First-principles data

When the oxygen vacancy with an added nitrogen atom near the interface of Al2O3 deposited on Al0.25Ga0.75N(0001) (Al0.25Ga0.75N(0001)/a-Al2O3, Ga face, interface 1, distance 0.8 Å into a-Al2O3) is calculated with HSE06 hybrid DFT (remark: one site in one model), the total spin magnetisation in charge state -1 is 0.00 μ_B, the closest-neighbor bond length of the N atom, to Al, charge state -1 is 1.782 Å and the q_IAO(N), charge state -1 is -1.08 e.

We ran HSE06 hybrid DFT on N-site C paired with N-site C in wurtzite aluminium nitride (space group P6_3mc, No. 186) (charge +3, spin 1/2, about Cs symmetry, nucleus: N with 5 Al at 1.87 to 2.19 Å, 4.34 Å from the atom with the most spin) and found that its isotropic hyperfine parameter A_iso of ¹⁴N is 3.41 MHz, its nitrogen-14 anisotropic hyperfine parameter (A∥ − a)/2 is 0.84 MHz, its CQ(¹⁴N) is 1.09 MHz, its η is 0.43, its spin density integrated over the atom's Voronoi cell is 0.016 electrons and its s-orbital spin population in the atom's PAW sphere is 0.001 electrons.

We ran RPBE//rev-vdW-DF2 on Ta(CH3)3Cl2 on CH3-covered, Al-terminated Al3Ta(110) (CH3 coverage 7.2 nm⁻²) (periodic surface cell of 1.4 square nanometres) (remark: the same calculation in rev-vdW-DF2 missed its lab check on clean surfaces; the layer has a lower arrangement that the search missed) and found that its binding energy to the surface (negative if bound) is 0.29 eV.

When the reaction Ru(CH2CHCH2)2(cod)(g) + 4 chd(g) → Ru(s) + 4 cyclo[CH2CH2CH2CH2CHCH](g) + 7/3 C6H6(g) (chd: 1,3-cyclohexadiene, cod: 1,5-cyclooctadiene) is calculated with RPBE//rev-vdW-DF2 (remark: this method missed its lab check, putting depositions too far uphill), the electronic energy change of the reaction, ΔE is -5.75 eV, the ΔrG at 200 °C, pi = 1 bar for every gas is -6.59 eV, the ΔrG at 300 °C, pi = 1 bar for every gas is -6.77 eV and the ΔrG at 400 °C, pi = 1 bar for every gas is -6.95 eV.